According to mBEEF, Co2RhNi2Al5 (space group P4mm) (remark: doubtful) has a net magnetic moment of 0.15 μB per atom.
According to HSE06 hybrid DFT, MnV (space group Pm-3m) has a density of states within about 0.2 eV of the Fermi level of 0.166 states/eV per atom and a mean Fermi velocity of 8.058 10⁵ m/s.
At the r2SCAN meta-GGA level, Ag2HgSiSeTe3 (space group P1) shows a mean electron effective mass of 0.21 electron masses.
According to DFT (PBEsol), CrCo8 (space group I4/mmm) (remark: doubtful) has a volume of 10.3 Å³ per atom.
According to r2SCAN+rVV10, SnClI (space group Pnma) (under uniaxial strain of -1% in the [010] direction) has an energy relative to the unstrained cell of 0.324 meV/atom and a uniaxial stress, positive in tension of -0.303 GPa.
At the HSE06 hybrid DFT level, Sr2Ge3S8 (space group C2/m) shows a density of 3.597 g/cm³, a mean distance to the nearest neighbour of 2.449 Å, a lattice constant a of 14.22 Å, a lattice constant b of 7.244 Å, a lattice constant c of 6.148 Å and a β of the conventional cell of 108.8 °.
At the CHGNet 0.3.0 (machine-learned potential) level, orthorhombic TiNiSi (space group Pnma) (under uniaxial strain of +1% in the [100] direction) shows an energy relative to the unstrained cell of 0.200 meV/atom and a uniaxial stress, positive in tension of 0.537 GPa.
At the r2SCAN meta-GGA level, Al7P6Sb (space group Cm) (at a pressure of 2 GPa) shows a longest distance from Sb to its first shell of neighbours of 2.604 Å and a change in volume of -2.238 %.
At the HSE06 hybrid DFT level, BaCaMg4As4 (space group Cmme) shows a theoretical band gap of 0.99 eV.
At the BEEF-vdW level, Al3Se2 (space group R-3m) shows a formation energy of -0.23 eV per atom.
At the HISS level, TiRhCoPb (space group F-43m) (remark: not the ground state) shows a lowest optical phonon at the zone centre (negative if imaginary) of 167.1 cm⁻¹.
At the HSE06 hybrid DFT level, RbAlP (space group C2/m) shows a theoretical band gap of 1.21 eV.
At the r2SCAN meta-GGA level, Ti5NbC2As2 (space group Amm2) shows a formation energy of -1.01 eV per atom.
According to DFT (PBEsol), NiAgSn2 (space group P2_1/m) (under uniaxial strain of -3% in the [010] direction) has a lattice constant a of 5.571 Å, a lattice constant b of 3.939 Å, a lattice constant c of 7.247 Å, a density of 9.001 g/cm³, a mean distance to the nearest neighbour of 2.657 Å and a shortest distance from Sn to its first shell of neighbours of 2.641 Å.
At the BEEF-vdW level, ScTiZr6 (space group P-6m2) shows a formation energy of 0.00 eV per atom.
According to TM, B2 VRu (space group Pm-3m) has a density of states within about 0.4 eV of the Fermi level of 1.652 states/eV per atom.